Q: What does rev-vdW-DF2 + harmonic transition-state theory give for H out-diffusion at the Rh(110) surface (1.6 hydrogen atoms nm⁻², deeper (2.15–4.3 Å) to shallow (≤ 2.15 Å) subsurface site, each the most stable in its range, no quantum tunneling)?
A: The decadic logarithm of the 200 °C rate coefficient in s⁻¹ is 8.1, the decadic logarithm of the 300 °C rate coefficient in s⁻¹ is 8.9 and the decadic logarithm of the 400 °C rate coefficient in s⁻¹ is 9.5.

Q: What does r²SCAN+rVV10 give for (111)-oriented polar orthorhombic Hf0.5Zr0.5O2 (space group Pca2_1) between short-circuited (0001)-oriented ruthenium electrodes (6 cation planes thick, ordered alloy, hcp Ru strained to fit the film, abrupt single-domain model, polarization counted from cubic fluorite, with 1/2 N added for each outermost cation at its top interface, at the bottom electrode) (remark: this method missed its lab check; includes any change in the interface's bonding)?
A: The change in electron barrier height on polarisation reversal (pointing away from the electrode minus towards it) is -0.16 eV, the n-type SBH difference between polarization states (away from minus toward the electrode, scaled to large film thickness) is -0.15 eV and the effective screening length λ_eff is -0.021 Å.

Task: estimate the HSE06 on r²SCAN geometries result for substitutional Si on the In site at the P-core 90° Shockley partial in InP (indium phosphide) [F-43m, #216] (Burgers vector 1/6⟨112⟩, line along ⟨110⟩, glide plane (111), core structure: glide set, with the double-period reconstruction, one defect per 16.7 Å of line) (remark: not checked against measurements; includes the potential of a charged line, which depends on the cell).
Answer: charge transition level ε(+1/-1) at the dislocation core, relative to the bulk VBM 1.02 eV

Q: What does r²SCAN+rVV10 give for Zn adatom on a free-standing 1H-MoSe2 monolayer with a V_Se2 column vacancy (top and bottom Se of the same column missing) (remark: this method missed its lab check)?
A: The adsorption energy at the most stable site, relative to the isolated atom (positive = bound) is 0.69 eV, the transition-state energy relative to the isolated atom, for passage through the sheet is 1.31 eV, the energy at the most stable site relative to bulk Zn is 1.00 eV, the energy of the penetration transition state referenced to bulk Zn is 3.00 eV, the energy at the most stable site relative to an adatom on the pristine sheet is -0.49 eV and the relative energy of the pass-through transition state (zero: adatom on pristine sheet) is 1.51 eV.

Task: estimate the r²SCAN + Landauer transport result for H at the Σ3(111)[1-10] coherent twin boundary in fcc Cu (interstitial solute, 6.02×10¹⁴ atoms/cm²) (remark: this method missed its lab check on pure metals' clean boundaries; the solute hardly binds there; the solute's site lies off the boundary plane; may not be converged).
Answer: solute-induced increase in specific grain boundary resistance 0.0927 fΩ m², RA product 0.118 fΩ m², average reflection probability R 11.6 % and Landauer conductance per unit area 0.9863 ×10¹⁵ S/m²

Task: estimate the DD-r²SCAN result for iron at an interstitial site in α-quartz silica (μ_tot(q = +2) = 4 μB, μ_tot(q = +1) = 3 μB).
Answer: (+2/+1) charge transition level above the VBM 5.80 eV and (+2/+1) charge transition level below the CBM 4.78 eV

Task: estimate the r²SCAN+rVV10 result for acetylacetone (enol) adsorbed on amorphous HfO2 with 6.7 F per nm² (not dissociated, surface concentration 0.84E14 cm-2) (remark: one small patch, and a learned potential made the glass; the surface is metastable, as it has a lower form).
Answer: adsorbate charge state from Bader charge analysis (net charge, electron gain negative) 0.06 e and shift in the local vacuum level above the surface upon adsorption -1.18 eV

Q: What does RPBE//rev-vdW-DF2 give for the surface reaction RuH* + H* = Ru* + H2* on the (0001) facet of Ru (remark: this method puts whole depositions too far uphill)?
A: The energy change of the surface reaction, each species adsorbed on its own is 0.45 eV.

Task: estimate the ωB97M-V//ωB97X-D3(BJ) result for the gas-phase dissociation GeH3(iPr)⁺ → GeH2(iPr)⁺ + H (remark: not checked against measurements).
Answer: dissociation energy (T = 0 K) 1.63 eV

Q: What does HSE06 on r²SCAN geometries give for a Ga atom (bonded to 5 O; 3.29 Å from the defect) at an O vacancy (charge 0; the missing O was bonded to 2 In and 1 Zn; nearest metals In at 1.8 Å, Zn at 2.2 Å, In at 2.5 Å, Ga at 3.3 Å and In at 3.6 Å) in low-density a-InGaZnO4 model with ρ = 4.75 g·cm⁻³ (remark: such values missed their lab check; a learned potential made the glass; includes a lasting rearrangement of the glass)?
A: The ⁷¹Ga C_Q is 12.7 MHz.

Task: estimate the transition-state theory on optB88-vdW//r²SCAN+rVV10 result for the reaction SiMe2(NMe2)2 → SiMe2(NMe2)* + NMe2* (with further changes of bonds; SiMe2(NMe2)2 = bis(dimethylamino)dimethylsilane) on clean (001) surface of C54-TiSi2 (1.57 nm² surface unit cell, gas-phase pressure of 10 Pa) (remark: r2SCAN+rVV10 missed its lab check on sticking probabilities; a lower path may exist; other bonds change too; the product can fall back, so it assumes a further step that takes 1 s; the slab has a lower form).
Answer: log10 of the net turnover frequency in s⁻¹ at 150 °C, neglecting competing reactions 4.3, log10 of the net turnover frequency in s⁻¹ at 250 °C, neglecting competing reactions 2.5, log10 of the net turnover frequency in s⁻¹ at 350 °C, neglecting competing reactions -0.3 and log10 of the net turnover frequency in s⁻¹ at 450 °C, neglecting competing reactions -2.3

Task: estimate the DFT-HSE06 result for ZrO2 (Pca2₁) doped with Si at 3.12% of the cation sublattice (zero pressure, one Zr31SiO64 SQS) (remark: not checked against measurements).
Answer: B_H 191 GPa and Hill shear modulus, G_H 95 GPa

Task: estimate the a collision-limit estimate on PBE0-D3(BJ) result for the gas-phase reaction Hf(iBu)4 → Hf(iBu)3 + iBu (remark: not checked against measurements).
Answer: upper limit of log10 k∞ (k∞ in s⁻¹) at 200 °C -14.0, upper limit of log10 k∞ (k∞ in s⁻¹) at 300 °C -7.9 and upper limit of log10 k∞ (k∞ in s⁻¹) at 400 °C -3.6

Q: What does DFT-r2SCAN give for polar o-ZrO2 with 18.8% of the cations replaced by Yb and 4.69% of the O sites left vacant as compensation (zero pressure, one Zr26Yb6O61 SQS) (remark: not checked against measurements; the polar phase is strongly distorted)?
A: The B_H is 189 GPa and the Hill shear modulus, G_H is 82 GPa.

Q: What does transition-state theory on r²SCAN+rVV10 give for (dimethylamino)dimethyl(3,3,3-trifluoropropyl)silane adsorbed on clean W(110) surface (1.13 nm² surface unit cell, gas-phase pressure of 10 Pa)?
A: The log10(equilibrium coverage) of the molecularly adsorbed species at 250 °C, as a fraction of sites and with reactions neglected is -1.5.

Task: estimate the DFT-r2SCAN result for a free-standing 0.83 nm diameter [110] nanowire of Ta [Im-3m] (14 atoms per repeat, 300 K, current along the wire, by projection on atomic spheres) (remark: magnetic here, unlike the bulk, perhaps spuriously; functionals differ widely on its moments; very sensitive to the Fermi level).
Answer: ballistic conductance projected onto the under-coordinated atoms, normalised to the total 92.0 %

Task: estimate the r²SCAN+rVV10 result for RuCp2 adsorbed on Ge(100)-(2×1), with one Cl on each dimer atom (not dissociated, surface concentration 0.78E14 cm-2) (remark: the gap nearly closes, so it's sensitive to the cell and method).
Answer: deformation energy of the substrate 0.00 eV, E_def(adsorbate) 0.01 eV, adsorbate-surface interaction energy E_int at the adsorbed geometry -0.59 eV and nonlocal dispersion contribution to the adsorption energy -0.39 eV

Task: estimate the RPBE + dilute-defect thermodynamics with r²SCAN vibrations result for the aluminum self-interstitial in Al3Ni2 [P-3m1, #164] (interstitial void site, not a split interstitial, lowest-energy configuration found) (remark: not checked against measurements).
Answer: log10 of the equilibrium defect concentration per lattice site at 400 °C in the stoichiometric crystal -4.6, log10 of the equilibrium defect concentration per lattice site at 400 °C with 0.2 at.% excess Al -4.0 and log10 of the equilibrium defect concentration per lattice site at 400 °C with 0.2 at.% excess Ni -5.5

Q: What does optB88-vdW//r²SCAN+rVV10 give for hydridodimethylaluminium adsorbed on clean TiN(100) surface (surface cell area 1.16 nm²) (remark: not checked against measurements)?
A: The adsorption energy for molecular (undissociated) adsorption, negative if favorable is -2.31 eV.

Q: What does r²SCAN+rVV10//rev-vdW-DF2 give for AlCl on the Al/Ni-terminated (110) surface of NiAl at an initial O coverage of 10.7 atoms nm⁻² (supercell area of 0.94 nm²) (remark: the same calculation in rev-vdW-DF2 missed its lab check on clean surfaces)?
A: The E_ad (negative = bound) is -4.74 eV and the coverage-induced change in adsorption energy from the clean surface (positive if weaker) is -1.87 eV.

Task: estimate the HSE06-D3(BJ)//r²SCAN+rVV10 result for the etch step Cl2(g) → Cl (on a further Ge) + Cl (on a further Si), with the surface's Si-Ge parted (the first reaction of Cl2 near the Si-Ge dimer bond of (*Ge)2(*GeH)SiH) on Si0.5Ge0.5(100)-(2×1) surface, each dimer atom capped by one H (bonded neighbors of one Ge in the initial state: H (1.54 Å), Si (2.40 Å), Si (2.41 Å), Si (2.44 Å), lateral cell area 1.22 nm²) (remark: r2SCAN+rVV10 missed its lab check on barriers; another bond may react more easily; one random arrangement of the alloy).
Answer: barrier height measured from the adsorbed state 0.47 eV, saddle-point energy relative to the separated reactants 0.23 eV, barrier height for the reverse reaction 3.50 eV and overall barrier (largest rise from any state to a later one) 0.47 eV

Task: estimate the one-shot HSE06 on r²SCAN+rVV10 orbitals and geometries result for a free-standing (010) film of 5 cation layers cut from polar orthorhombic (Pca21) Hf0.5Zr0.5O2 (polar axis c, Hf and Zr in alternate planes, bare) (remark: not checked against measurements; the k-mesh can miss a band edge).
Answer: IE (higher-E_vac face) 8.21 eV, ionization energy of the surface with the lower vacuum level 7.90 eV, E_vac − E_CBM at the surface with the higher vacuum level 3.10 eV, depth of the conduction band minimum below the lower of the two surface vacuum levels 2.79 eV and calculated energy gap (counting any surface states) 5.1 eV

Q: What does DFT-HSE06 give for aluminum replacing niobium in ferroelectric lithium niobate (remark: this charge state isn't settled)?
A: The nearest-neighbour distance d_NN of Al (neighbour: O), charge -2 is 1.88 Å and the off-center distance of the Al dopant, charge state -2 is 0.05 Å.

Task: estimate the HSE06-D3//r²SCAN+rVV10 result for AlCl3(ads) on bare α-phase Al2O3(0001) (not dissociated, surface concentration 0.73E14 cm-2) (remark: not checked against measurements; counts from the monomer, though the vapour can be largely dimers).
Answer: energy of adsorption, negative when adsorption is favorable -5.88 eV